DFT results

1. cubic Fe<sub>3</sub>AlB (Pm-3m), using the Fe<sub>3</sub>AlC cell parameters: DFT-LDA density of states within about 0.2 eV of the Fermi level 0.699 states/eV per atom, spin polarisation near the Fermi level -71.64 %, largest spin moment on one atom 1.460 μB
2. monoclinic ordered Sc<sub>0.6</sub>Al<sub>0.4</sub>N (C2/m), -4.5% isotropic strain within the (100) plane: PET-MAD-S 1.6 (machine-learned potential) volume 9.4 Å³ per atom
3. cubic perovskite BaNbO<sub>3</sub> (Pm-3m): GGA-PBEsol density of states within about 0.2 eV of the Fermi level 0.240 states/eV per atom
4. orthorhombic PbO (Pmn2<sub>1</sub>), using the SnO cell parameters: PBE+D3(BJ) computed band gap 1.56 eV [expt.: unstrained PbO (tetragonal, P4/nmm): band gap = 1.9 eV (indirect)]
5. hexagonal MoReTe<sub>4</sub> (P-6m2), external pressure of 1.5 GPa: rVV10 net moment 0.09 μB per atom
6. tetragonal LaPd<sub>2</sub>Ge<sub>2</sub> (I4/mmm): PET-MAD-S 1.6 (machine-learned potential) (remark: without LO-TO splitting) top optical phonon 208 cm⁻¹
7. rhombohedral ordered Sn<sub>0.1</sub>Si<sub>0.4</sub>Ge<sub>0.5</sub> (R3m), -1.5% isotropic strain within the (0001) plane: GFN1-xTB (tight binding) volume 23.5 Å³ per atom
8. monoclinic FeSnAs<sub>2</sub>O<sub>8</sub> (C2/m): PBE+U largest spin moment on one atom 3.750 μB